With r2SCAN ΔSCF, we obtain for the C_O-H_i complex in monoclinic ZrO2 (charge -1, on the O site with 4 Zr at 2.15 to 2.27 Å, atom: Zr with 6 O at 2.04 to 2.34 Å, 1 C at 2.19 Å and 1 H at 2.22 Å, 2.2 Å from the defect) (remark: such values missed their lab check, which had only other elements) a core-level Zr 3d binding-energy shift (relative to the perfect crystal) of -0.99 eV, an initial-state part of the Zr 3d shift (relative to the perfect crystal) of -0.71 eV and a final-state (screening) part of the Zr 3d shift (relative to the perfect crystal) of -0.28 eV. Calculations on a Zr atom (bonded to 7 O at 1.95 to 2.68 Å; 0.6 Å into the monoclinic ZrO2 from the interface) in a stack of monoclinic ZrO2(001) film on an amorphous SiO2 substrate with PBEsol ΔSCF on HSE06 geometries (remark: atoms' shifts narrowly missed their lab check; one small model of the interface) yield a core-level Zr 3d binding-energy shift (relative to the mean line inside the monoclinic ZrO2) of 0.18 eV, an initial-state part of the Zr 3d shift (relative to the mean line inside the monoclinic ZrO2) of 0.04 eV and a final-state (screening) part of the Zr 3d shift (relative to the mean line inside the monoclinic ZrO2) of 0.14 eV. Calculations on a Zr atom (bonded to 1 H at 1.99 Å and 7 O at 2.07 to 2.44 Å; bonded to the added H; 3.6 Å into the orthorhombic Hf0.5Zr0.5O2 from the interface) at interstitial H (charge -1; 3.4 Å into the orthorhombic Hf0.5Zr0.5O2 from the interface) in a stack of o-Hf0.5Zr0.5O2(100) on a-SiO2 with PBEsol ΔSCF on HSE06 geometries (remark: atoms' shifts narrowly missed their lab check; one small model of the interface; the alloy is an ordered stand-in) yield a core-level Zr 3d binding-energy shift (relative to the mean line inside the orthorhombic Hf0.5Zr0.5O2 without the defect) of -0.65 eV, an initial-state part of the Zr 3d shift (relative to the mean line inside the orthorhombic Hf0.5Zr0.5O2 without the defect) of -0.55 eV and a final-state (screening) part of the Zr 3d shift (relative to the mean line inside the orthorhombic Hf0.5Zr0.5O2 without the defect) of -0.10 eV. With HSE06 ΔSCF, we obtain for a Zr atom (bonded to 6 O at 1.98 to 2.23 Å; 2.8 Å from the defect's centre; 1.1 Å into the amorphous ZrO2 from the interface) at interstitial H (charge +1; at the interface) in a stack of amorphous ZrO2 on amorphous Al2O3 (remark: atoms' shifts narrowly missed their lab check; one small model of the interface) a core-level Zr 3d binding-energy shift (relative to the same atom without the defect) of 0.49 eV. With r2SCAN ΔSCF, we obtain for a F_O center in HfZrO4 (No. 7) (polar orthorhombic phase, Hf and Zr in alternate (001) planes, charge +1, on the O site with 2 Hf at 2.04 to 2.13 Å and 1 Zr at 2.17 Å, atom: Zr with 6 O at 2.03 to 2.25 Å and 1 F at 2.32 Å, 2.3 Å from the defect) (remark: such values missed their lab check, which had only other elements) a core-level Zr 3d binding-energy shift (relative to the perfect crystal) of 0.28 eV, an initial-state part of the Zr 3d shift (relative to the perfect crystal) of 0.26 eV and a final-state (screening) part of the Zr 3d shift (relative to the perfect crystal) of 0.02 eV. Calculations on the C_O-Zr_Hf complex in monoclinic HfO2 (charge -2, on the O site with 4 Hf at 2.14 to 2.25 Å, atom: Zr with 6 O at 2.09 to 2.29 Å and 1 C at 2.10 Å, part of the defect) with PBEsol ΔSCF on r2SCAN geometries (remark: such values missed their lab check, which had only other elements) yield a core-level Zr 3d binding-energy shift (relative to Zr on Hf's site at charge 0) of -1.59 eV. With PBEsol ΔSCF on r2SCAN geometries, we obtain for the Zr_Si-O_i complex in α-quartz SiO2 (charge 0, atom: Zr with 5 O at 1.94 to 2.17 Å, part of the defect) (remark: such values missed their lab check, which had only other elements) a core-level Zr 3d binding-energy shift (relative to Zr on Si's site at charge 0) of 0.00 eV. With PBEsol ΔSCF on HSE06 geometries, we obtain for a Zr atom (bonded to 6 O at 1.95 to 2.49 Å; 0.8 Å into the amorphous SiO2 from the SiO2/ZrO2 interface nearest the channel's lower face) in a stack of film of ZrO2 on SiO2-covered Si(001) (remark: atoms' shifts narrowly missed their lab check; one small model of the interface; a final state kept from drawing electrons into an empty level; includes this model's interface dipole) a core-level Zr 3d binding-energy shift (relative to the mean line inside the amorphous ZrO2) of 0.50 eV, an initial-state part of the Zr 3d shift (relative to the mean line inside the amorphous ZrO2) of 0.26 eV and a final-state (screening) part of the Zr 3d shift (relative to the mean line inside the amorphous ZrO2) of 0.24 eV. With r2SCAN ΔSCF, we obtain for a Zr atom (bonded to 7 O at 2.02 to 2.43 Å; 3.3 Å into the amorphous ZrO2 from the electrode's outer plane) in a stack of amorphous ZrO2 between TiN(001) electrodes with 5.2 more O per nm² (remark: atoms' shifts narrowly missed their lab check; one small model of the interface; a final state screened by an electron from the metal, up to 1 eV under the poorly screened one; the shift's zero is unsure by a few tenths of an eV) a core-level Zr 3d binding-energy shift (relative to the mean line 3 to 5.5 Å from the metal in the amorphous ZrO2) of 0.13 eV.